First-principles data

[optB88-vdW//r²SCAN+rVV10] OH-terminated amorphous HfO2 (6.7 OH nm⁻²), HfCl4 adsorbed on a full inhibitor layer of trichloro(propyl)silane (bound by Si(nPr)Cl3 + H* → SiC3H7Cl2* + HCl; 2.5 per nm²), less one molecule per cell,, cell footprint 1.19 nm² (remark: not checked against measurements; one patch of a glass that a learned potential made): molecular adsorption energy, E(surface + molecule) − E(surface) − E(molecule) = -1.80 eV
[optB88-vdW//r²SCAN+rVV10] bare Ru(0001) surface, TiBr4 adsorbed on a full inhibitor layer of aniline (bound by aniline → C6H6N* + ½ H2; 1.9 per nm²), cell footprint 1.57 nm² (remark: not checked against measurements): molecular adsorption energy, E(surface + molecule) − E(surface) − E(molecule) = -1.42 eV
[r²SCAN+rVV10] bare Cu(111) surface, (1-ethyl-1,4-cyclohexadiene)(ethylbenzene)ruthenium adsorbed on a full inhibitor layer of acetylacetone (enol) (bound by Hacac → C5H7O2* + ½ H2; 2.7 per nm²), cell footprint 1.48 nm² (remark: not checked against measurements): molecular adsorption energy, E(surface + molecule) − E(surface) − E(molecule) = -0.70 eV
[r²SCAN+rVV10] bare W(110), bis(cyclopentadienyl)dimethylhafnium adsorbed on a full inhibitor layer of butanethiol (bound by BuSH → C4H9S* + ½ H2; 6.1 per nm²), 1.48 nm² cell (remark: not checked against measurements): molecular adsorption energy, E(surface + molecule) − E(surface) − E(molecule) = -0.44 eV
[optB88-vdW//r²SCAN+rVV10] OH-terminated amorphous SiO2 (4.1 OH nm⁻²), (cyclopentadienyl)tris(dimethylamido)hafnium adsorbed on a full inhibitor layer of octylphosphonic acid (bound by OctPO3H2 + OH* → PC8H18O3* + H2O; 4.1 per nm²), cell footprint 1.45 nm² (remark: not checked against measurements; one patch of a glass that a learned potential made; the slab has a lower form): molecular adsorption energy, E(surface + molecule) − E(surface) − E(molecule) = -0.97 eV
[r²SCAN+rVV10] bare TiN(100), trimethylgallium adsorbed on a full inhibitor layer of aniline (bound by aniline → C6H6N* + ½ H2; 4.5 per nm²), less one molecule per cell,, 1.78 nm² cell (remark: not checked against measurements): molecular adsorption energy, E(surface + molecule) − E(surface) − E(molecule) = -0.82 eV
[optB88-vdW//r²SCAN+rVV10] β-phase Si3N4 (0001) facet with areal densities [Si-H] = 6.0 nm⁻² and [NH] = 6.0 nm⁻², (cyclopentadienyl)tris(dimethylamido)hafnium adsorbed, cell footprint 1.50 nm² (remark: not checked against measurements): molecular adsorption energy, E(surface + molecule) − E(surface) − E(molecule) = -0.93 eV
[optB88-vdW//r²SCAN+rVV10] disordered RuO2/Ru(0001) with 3.8 OH nm⁻², a stand-in for ruthenium's native oxide, bis(ethylcyclopentadienyl)ruthenium adsorbed on a full inhibitor layer of acetic acid (bound by AcOH + OH* → C2H3O2* + H2O; 3.8 per nm²), less one molecule per cell,, cell footprint 1.57 nm² (remark: not checked against measurements; a better pose may have been missed; its electronic state is in doubt; one patch of a glass that a learned potential made; the reference layer relaxed to a lower form): molecular adsorption energy, E(surface + molecule) − E(surface) − E(molecule) = -1.13 eV